Simulation summary

- M'-type TaGdO4, La(Ta), substitution level 1/4: DD-r2SCANH computed widest band gap in the vicinity of the Fermi level 4.298 eV, computed E_gap (HOMO-LUMO) 1.197 eV, net spin magnetic moment per cell 26 μ_B, maximum local spin moment 6.951 μ_B
- Sc6SbS4 (P21/m), Pb substituting for Sb, 1 in 4: r2SCAN+SOC (remark: doubtful: it includes the strain energy of another functional's geometry) substitution energy 0.9 eV